formula  system  functional  remark  electric quadrupole coupling constant C_Q of the ²H nucleus [MHz]  asymmetry ηQ of the quadrupole coupling tensor
amorphous In-Zn oxide (In:Zn = 1:1)  H atom (neighbours In at 1.88 Å (which has 4 O), Zn at 1.99 Å (5 O), In at 2.16 Å (5 O); nearest O at 2.54 and 2.54 Å) at interstitial H (charge -1; as H on metal; nearest metals In at 1.9 Å, Zn at 2.0 Å, In at 2.2 Å, In at 3.0 Å and In at 3.4 Å)  HSE06 on r2SCAN geometries  such values missed their lab check, which had only other elements; a learned potential made the glass; usually not the lowest form at this charge; includes a lasting rearrangement of the glass  0.032  0.50
amorphous In-Zn-O with In:Zn = 1:2  H atom (of a hydroxyl; nearest O at 1.016 and 1.61 Å; its O has Zn at 1.88 Å (which has 4 O), In at 2.13 Å (5 O)) at interstitial H (charge +1; as a hydroxyl; nearest metals Zn at 2.3 Å, In at 2.7 Å, Zn at 2.8 Å, In at 2.9 Å and Zn at 3.0 Å)  HSE06 on r2SCAN geometries  such values missed their lab check, which had only other elements; a learned potential made the glass; includes a lasting rearrangement of the glass  0.158  0.08
amorphous Ga-Zn-O with Ga:Zn = 2:1  H atom (of a hydroxyl; nearest O at 0.966 and 2.10 Å; its O has Ga at 1.91 Å (which has 3 O), Zn at 1.98 Å (4 O)) at interstitial H (charge -1; as a hydroxyl; nearest metals Zn at 2.3 Å, Ga at 2.5 Å, Ga at 3.1 Å, Zn at 3.4 Å and Ga at 3.4 Å)  HSE06 on r2SCAN geometries  such values missed their lab check, which had only other elements; a learned potential made the glass; metals trap two of the electrons  0.301  0.06
amorphous multicomponent oxide with In, Ga and Zn cations in a mole ratio of 1:2:1  H atom (neighbours Ga at 1.62 Å (which has 4 O), Zn at 2.05 Å (4 O); nearest O at 2.63 and 2.72 Å) at an O vacancy holding two H (charge 0; as two H on metals; the missing O was bonded to 2 Ga and 1 Zn; nearest metals Ga at 1.7 Å, Zn at 2.6 Å, Ga at 2.6 Å, Ga at 3.1 Å and Ga at 3.1 Å)  HSE06 on r2SCAN geometries  such values missed their lab check, which had only other elements; a learned potential made the glass; includes a lasting rearrangement of the glass  0.058  0.31
amorphous In-Ga-Zn oxide (In:Ga:Zn = 1:1:2)  H atom (of a hydroxyl; nearest O at 0.995 and 1.73 Å; its O has Zn at 2.09 Å (which has 4 O), In at 2.16 Å (6 O), In at 2.32 Å (5 O)) at interstitial H (charge +1; as a hydroxyl; nearest metals Zn at 2.5 Å, Zn at 2.5 Å, In at 2.7 Å, In at 2.7 Å and In at 2.7 Å)  LAK on r2SCAN geometries  such values missed their lab check, which had only other elements; a learned potential made the glass; includes a lasting rearrangement of the glass  0.202  0.07
amorphous In-Ga oxide (In:Ga = 1:5)  H atom (of a hydroxyl; nearest O at 0.972 and 2.09 Å; its O has Ga at 1.89 Å (which has 4 O), Ga at 1.91 Å (5 O)) at interstitial H (charge -1; as a hydroxyl; nearest metals Ga at 2.5 Å, Ga at 2.6 Å, Ga at 2.8 Å, Ga at 3.0 Å and Ga at 3.2 Å)  DFT (r2SCAN)  such values missed their lab check, which had only other elements; a learned potential made the glass; metals trap two of the electrons, and in HSE06 such forms are almost never as stable as charge +1; includes a lasting rearrangement of the glass  0.271  0.09
amorphous Ga-Zn-O with Ga:Zn = 5:1  H atom (of a hydroxyl; nearest O at 0.974 and 2.02 Å; its O has Ga at 1.96 Å (which has 5 O), Ga at 1.97 Å (5 O)) at interstitial H (charge -1; as a hydroxyl; nearest metals Ga at 2.4 Å, Ga at 2.5 Å, Ga at 2.5 Å, Ga at 2.7 Å and Ga at 2.9 Å)  DFT (r2SCAN)  such values missed their lab check, which had only other elements; a learned potential made the glass; metals trap two of the electrons; includes a lasting rearrangement of the glass  0.262  0.04
amorphous In2O3  H atom (of a hydroxyl; nearest O at 0.980 and 1.92 Å; its O has In at 2.23 Å (which has 5 O), In at 2.31 Å (5 O), In at 2.38 Å (5 O)) at interstitial H (charge +1; as a hydroxyl; nearest metals In at 2.6 Å, In at 2.7 Å, In at 2.8 Å, In at 2.9 Å and In at 2.9 Å)  DFT (r2SCAN)  such values missed their lab check, which had only other elements; a learned potential made the glass  0.246  0.07
amorphous multicomponent oxide with In, Ga and Zn cations in a mole ratio of 10:1:1  H atom (neighbours In at 1.86 Å (which has 4 O), In at 1.94 Å (4 O); nearest O at 2.80 and 2.86 Å) at an O vacancy holding one H (charge -1; as H on metal; the missing O was bonded to 4 In; nearest metals In at 2.0 Å, In at 2.4 Å, Zn at 2.6 Å, In at 2.8 Å and In at 2.8 Å)  HSE06 on r2SCAN geometries  such values missed their lab check, which had only other elements; a learned potential made the glass; it may ionize in a larger cell; metals trap two of the electrons, and in HSE06 such forms are almost never as stable as charge +1; includes a lasting rearrangement of the glass  0.069  0.13
amorphous Ga-Zn-O with Ga:Zn = 1:1  H atom (of a hydroxyl; nearest O at 0.961 and 2.33 Å; its O has Ga at 1.87 Å (which has 4 O), Zn at 2.10 Å (4 O)) at interstitial H (charge -1; as a hydroxyl; nearest metals Ga at 2.4 Å, Ga at 2.6 Å, Zn at 2.7 Å, Ga at 2.8 Å and Ga at 2.8 Å)  LAK on r2SCAN geometries  such values missed their lab check, which had only other elements; a learned potential made the glass; metals trap two of the electrons  0.315  0.03
Ga2O3 in the amorphous state  H atom (neighbours Ga at 1.58 Å (which has 3 O), Ga at 1.81 Å (4 O); nearest O at 2.23 and 2.63 Å) at an O vacancy holding one H (charge +1; as H on metal; the missing O was bonded to 3 Ga; nearest metals Ga at 1.7 Å, Ga at 1.9 Å, Ga at 2.3 Å, Ga at 3.0 Å and Ga at 3.7 Å)  DFT (r2SCAN)  such values missed their lab check, which had only other elements; a learned potential made the glass  0.094  0.22
amorphous multicomponent oxide with In, Ga and Zn cations in a mole ratio of 3:1:1  H atom (neighbours In at 1.86 Å (which has 5 O), In at 1.93 Å (5 O); nearest O at 2.51 and 2.52 Å) at interstitial H (charge -1; as H on metal; nearest metals In at 1.9 Å, In at 1.9 Å, Ga at 3.2 Å, Ga at 3.3 Å and Ga at 3.3 Å)  DFT (r2SCAN)  such values missed their lab check, which had only other elements; a learned potential made the glass; usually not the lowest form at this charge  0.046  0.58
amorphous In-Zn-O with In:Zn = 5:1  H atom (of a hydroxyl; nearest O at 0.982 and 1.69 Å; its O has In at 2.11 Å (which has 6 O), In at 2.25 Å (5 O), In at 2.26 Å (6 O)) at interstitial H (charge -1; as a hydroxyl; nearest metals Zn at 2.2 Å, In at 2.3 Å, In at 2.6 Å, In at 2.8 Å and In at 3.4 Å)  LAK on r2SCAN geometries  such values missed their lab check, which had only other elements; a learned potential made the glass; it may ionize in a larger cell; metals trap two of the electrons, and in HSE06 such forms are almost never as stable as charge +1  0.234  0.04
amorphous Ga-Zn-O with Ga:Zn = 1:5  H atom (neighbours Zn at 1.62 Å (which has 3 O), Zn at 1.80 Å (4 O); nearest O at 2.51 and 2.73 Å) at interstitial H (charge -1; as H on metal; nearest metals Zn at 1.6 Å, Zn at 1.8 Å, Zn at 3.0 Å, Zn at 3.0 Å and Zn at 3.2 Å)  DFT (r2SCAN)  such values missed their lab check, which had only other elements; a learned potential made the glass; usually not the lowest form at this charge  0.061  0.33
amorphous Ga-Zn-O with Ga:Zn = 1:2  H atom (of a hydroxyl; nearest O at 0.984 and 1.71 Å; its O has Zn at 1.91 Å (which has 4 O), Zn at 1.96 Å (4 O)) at interstitial H (charge +1; as a hydroxyl; nearest metals Zn at 2.3 Å, Zn at 2.4 Å, Ga at 2.5 Å, Zn at 2.8 Å and Zn at 3.0 Å)  LAK on r2SCAN geometries  such values missed their lab check, which had only other elements; a learned potential made the glass  0.229  0.15
amorphous In-Zn-O with In:Zn = 2:1  H atom (of a hydroxyl; nearest O at 0.983 and 1.78 Å; its O has In at 2.27 Å (which has 6 O), In at 2.31 Å (4 O), In at 2.32 Å (6 O)) at interstitial H (charge -1; as a hydroxyl; nearest metals Zn at 2.4 Å, In at 2.6 Å, In at 2.7 Å, Zn at 2.8 Å and In at 2.9 Å)  DFT (r2SCAN)  such values missed their lab check, which had only other elements; a learned potential made the glass; it may ionize in a larger cell; metals trap two of the electrons, and in HSE06 such forms are almost never as stable as charge +1; includes a lasting rearrangement of the glass  0.237  0.06
amorphous In-Ga-O with In:Ga = 1:2  H atom (neighbours Ga at 1.74 Å (which has 4 O), In at 1.95 Å (5 O), In at 2.45 Å (5 O); nearest O at 2.33 and 2.41 Å) at interstitial H (charge -1; as H on metal; nearest metals Ga at 1.7 Å, In at 1.9 Å, In at 2.4 Å, Ga at 2.9 Å and Ga at 3.4 Å)  HSE06 on r2SCAN geometries  such values missed their lab check, which had only other elements; a learned potential made the glass; usually not the lowest form at this charge  -0.041  0.58
amorphous multicomponent oxide with In, Ga and Zn cations in a mole ratio of 4:1:1  H atom (of a hydroxyl; nearest O at 0.968 and 2.10 Å; its O has Zn at 1.98 Å (which has 4 O), In at 2.17 Å (6 O)) at interstitial H (charge -1; as a hydroxyl; nearest metals Zn at 2.4 Å, In at 2.7 Å, In at 3.1 Å, Ga at 3.1 Å and Ga at 3.2 Å)  HSE06 on r2SCAN geometries  such values missed their lab check, which had only other elements; a learned potential made the glass; it may ionize in a larger cell; metals trap two of the electrons, and in HSE06 such forms are almost never as stable as charge +1; includes a lasting rearrangement of the glass  0.300  0.04
amorphous In-Ga oxide (In:Ga = 2:1)  H atom (of a hydroxyl; nearest O at 0.982 and 1.81 Å; its O has In at 2.24 Å (which has 5 O), In at 2.29 Å (6 O), In at 2.37 Å (6 O)) at interstitial H (charge -1; as a hydroxyl; nearest metals In at 2.4 Å, In at 2.5 Å, In at 2.5 Å, In at 2.9 Å and Ga at 3.2 Å)  LAK on r2SCAN geometries  such values missed their lab check, which had only other elements; a learned potential made the glass; it may ionize in a larger cell; metals trap two of the electrons, and in HSE06 such forms are almost never as stable as charge +1; includes a lasting rearrangement of the glass  0.243  0.05
amorphous In-Zn oxide (In:Zn = 1:3)  H atom (of a hydroxyl; nearest O at 0.982 and 1.98 Å; its O has Zn at 2.07 Å (which has 5 O), Zn at 2.17 Å (4 O), In at 2.21 Å (5 O)) at interstitial H (charge -1; as a hydroxyl; nearest metals In at 2.4 Å, In at 2.5 Å, Zn at 2.6 Å, Zn at 2.8 Å and In at 3.0 Å)  HSE06 on r2SCAN geometries  such values missed their lab check, which had only other elements; a learned potential made the glass; it may ionize in a larger cell; metals trap two of the electrons, and in HSE06 such forms are almost never as stable as charge +1  0.248  0.11
amorphous multicomponent oxide with In, Ga and Zn cations in a mole ratio of 1:4:1  H atom (neighbours Zn at 1.67 Å (which has 4 O), In at 1.82 Å (5 O); nearest O at 2.44 and 2.55 Å) at interstitial H (charge -1; as H on metal; nearest metals Zn at 1.7 Å, In at 1.8 Å, Ga at 2.8 Å, Ga at 2.9 Å and Ga at 3.4 Å)  DFT (r2SCAN)  such values missed their lab check, which had only other elements; a learned potential made the glass; usually not the lowest form at this charge  0.077  0.17
amorphous InGaZnO4 of low density (4.75 g/cm³)  H atom (neighbours Zn at 1.73 Å (which has 3 O), In at 1.87 Å (3 O); nearest O at 2.65 and 2.69 Å) at an O vacancy with one H 4.3 Å away (charge +1; as H on metal; the missing O was bonded to 2 In and 1 Ga; the metals nearest to the vacant site are Ga at 1.9 Å, In at 2.4 Å, In at 2.9 Å, Zn at 3.3 Å and Zn at 4.0 Å)  HSE06 on r2SCAN geometries  such values missed their lab check, which had only other elements; a learned potential made the glass  0.052  0.55